formula & space group & functional & stiffness matrix element C44 [GPa] & VRH Poisson's ratio & polycrystalline longitudinal sound velocity [km/s] & vt (polycrystal) [km/s] & θD^el [K] \\
\hline
hexagonal Co1 Ni1 Ru2 & P-6m2 & PET-OMat-S (machine-learned potential) & 101.6 & 0.288 & 5.999 & 3.272 & 469.8 \\